Simulation summary

TaNbC2 (space group R3m), neutral C vacancy (site 1 of 2), 28-atom cell
functional: r2SCAN-L
density of states within about 0.4 eV of the Fermi level: 0.259 states/eV per atom

Sc₂SbBi (space group P6₃/mmc, no. 194), P_Sb defect, P doping level: 12.5%
functional: optB86b-vdW
density of states within about 0.4 eV of the Fermi level: 0.310 states/eV per atom

BaSi₂ (space group P6/mmm, no. 191), Cu_Si defect, site fraction 1/24
functional: r2SCAN-L
remark: doubtful: the cells may differ in a second way, such as a distortion that only some of them made, so their differences needn't come from the stated change
density of states within about 0.4 eV of the Fermi level: 0.470 states/eV per atom

Ga8Ge (space group C2/m), Sn substituting for Ga (next to 8 Ga and 1 Ge), 1 in 24
functional: HSE12s
density of states within about 0.4 eV of the Fermi level: 0.378 states/eV per atom

Hf₃Ti₂C₅ (space group C2/m, no. 12)
functional: optB88-vdW
density of states within about 0.4 eV of the Fermi level: 0.153 states/eV per atom

MnCo2Ga4 (space group P4/mmm), neutral Ga vacancy, 28-atom cell
functional: DFT-r2SCAN
density of states within about 0.4 eV of the Fermi level: 0.488 states/eV per atom
largest spin moment on one atom: 3.466 μB

CuIn₅ (space group I4/mcm, no. 140), Au_Cu defect, site fraction 1/4
functional: PBEsol+D3(BJ)
density of states within about 0.4 eV of the Fermi level: 0.386 states/eV per atom

Cu2GeS3 (space group Imm2), Sn substituting for Ge, 1 in 5
functional: HSEsol
density of states within about 0.4 eV of the Fermi level: 0.016 states/eV per atom